First-principles data

monoclinic C4H6S3 (P21/c) by r2SCAN+rVV10 -> mean net atomic charge of C from Bader analysis -0.22 e, mean net atomic charge of H from Bader analysis 0.06 e, mean net atomic charge of S from Bader analysis 0.17 e
cubic CeIrSi (P213) by r2SCAN -> E_form -1.04 eV atom⁻¹
cubic CDyRh3 (Pm-3m) by r2SCAN -> bare Drude plasma energy 2.09 eV, lowest bulk plasmon energy 7.75 eV, percentage of solar radiation absorbed by an opaque slab 48 %, light transmittance τ_v of a 10 nm layer 16 %, absorptive part ε_2 of the interband dielectric function averaged from 800 to 2500 nm 24
orthorhombic La4S5Se (Immm) by r2SCAN+rVV10 -> c-axis hole effective mass 0.48 m₀, m*_h,a 1.5 m₀, m_h* along b 10 m₀
tetragonal AcCl4Cu (I41/a) by r2SCAN+rVV10 -> energy offset between the first and second valence bands 0.00 eV
orthorhombic AuBaInSn2 (Imm2) by r2SCAN -> Ba 5d contribution to N(E_F) in states per eV per Ba atom 0.26, Au 5d contribution to N(E_F) in states per eV per Au atom 0.069, In 5s contribution to N(E_F) in states per eV per In atom 0.070, In 5p contribution to N(E_F) in states per eV per In atom 0.32, Sn 5s contribution to N(E_F) in states per eV per Sn atom 0.049, Sn 5p contribution to N(E_F) in states per eV per Sn atom 0.33
orthorhombic AgCs4I3 (Cmmm) by r2SCAN+rVV10 -> effective mass of electrons along the crystallographic c axis 0.54 m₀, conduction-band effective mass along a 1.2 m₀, electron effective mass along the b axis 2.4 m₀
orthorhombic O3W (P212121) by r2SCAN -> EFG tensor eigenvalue V_zz for W 17.6 ×10²¹ V/m², η_Q(W) 0.33
tetragonal SeSr5Te4 (I4/mmm) by r2SCAN+rVV10 -> energy offset between the first and second valence bands 0.00 eV
monoclinic As2BaCrO8 (C2/m) by r2SCAN+U -> E_form -2.01 eV atom⁻¹
rhombohedral CeOsP2 (R-3m) by r2SCAN -> EFG tensor eigenvalue V_zz for P 1.27 ×10²¹ V/m², η_Q(P) 0.00
tetragonal BiSbTi4 (I4mm) by r2SCAN -> real part of the dielectric constant at a wavelength of 633 nm 1.7, optical dielectric constant (imaginary part, 633 nm) 16
AlH5C6OCl2 (P-1) by r2SCAN+rVV10 -> pressure derivative of the band gap -171 meV/GPa, calculated derivative of the band gap with respect to ln V 1.95 eV, calculated V(∂E_g^dir/∂V) 1.72 eV, bulk modulus of elasticity 11.4 GPa
Sr3AgN (Pm-3m) by r2SCAN+rVV10 -> mean net atomic charge of Sr from Bader analysis 1.28 e, mean net atomic charge of Ag from Bader analysis -1.80 e, mean net atomic charge of N from Bader analysis -2.04 e
monoclinic Ca3CuZn3 (C2/m) by r2SCAN -> single-crystal elastic constant C11 56.8 GPa, single-crystal elastic constant C12 34.2 GPa, single-crystal elastic constant C13 29.4 GPa, single-crystal elastic constant C22 56.2 GPa, single-crystal elastic constant C23 37.7 GPa, single-crystal elastic constant C33 64.9 GPa
orthorhombic B3HfNb (Cmcm) by r2SCAN -> mean net atomic charge of Hf from Bader analysis 1.72 e, mean net atomic charge of Nb from Bader analysis 1.07 e, mean net atomic charge of B from Bader analysis -0.93 e